Computed values

[HSE06 on r2SCAN geometries] amorphous InGaZnO4 of low density (5.53 g/cm³), Zn atom (bonded to 4 O; 3.46 Å from the defect) at an O vacancy (charge +2; the missing O was bonded to 1 Ga and 3 Zn; nearest metals Ga at 2.3 Å, Zn at 2.6 Å, Zn at 3.1 Å, Zn at 3.5 Å and Ga at 3.6 Å) (remark: such values missed their lab check; a learned potential made the glass; the sign means little, as η is near 1): QCC C_Q for Zn-67 = -27.5 MHz